Simulation summary

non-crystalline InGaZnO₄, O atom (of a hydroxyl; neighbours Zn at 2.03 Å (which has 4 O), In at 2.19 Å (5 O), Zn at 2.42 Å (5 O); H at 0.977 Å; 0.98 Å from the defect) at interstitial H (charge +1; as a hydroxyl; nearest metals Ga at 2.3 Å, Zn at 2.5 Å, Zn at 2.5 Å, In at 2.6 Å and Zn at 2.7 Å) | r²SCAN ΔSCF (remark: a learned potential made the glass; without the cell's charged background, about 0.2 eV higher per unit of positive charge) | O 1s core-level shift (CLS) from the mean O binding energy in the pristine film: 1.42 eV
α-quartz SiO₂ (#154), point defect C_O, charge -2, atom: O with 1 Si at 1.54 Å, 1.9 Å from the defect | r²SCAN ΔSCF (remark: such values missed their lab check) | O 1s binding energy shift with respect to the pristine bulk: -5.70 eV | initial-state contribution to the O 1s core-level shift relative to the perfect crystal: -5.12 eV | final-state term of the O 1s CLS (referenced to the defect-free bulk): -0.58 eV